First-principles data

Calculations on aluminum phosphate (AlPO<sub>4</sub>) (#9) with DFT-r2SCAN yield a formation enthalpy of -2.66 eV/atom. In the lab, AlPO4 (berlinite, P3121) shows a formation enthalpy of -1733.4 kJ/mol (298.15 K). Calculations on AlCoNa<sub>2</sub>O<sub>4</sub> (#166) with DFT-r2SCAN yield a formation enthalpy of -2.19 eV/atom. With r²SCAN+U+rVV10, we obtain for W<sub>2</sub>TiO<sub>7</sub> (#4) a formation enthalpy of -2.46 eV/atom. With r²SCAN+rVV10, we obtain for SnMoN (P-3) a formation enthalpy of -0.31 eV/atom.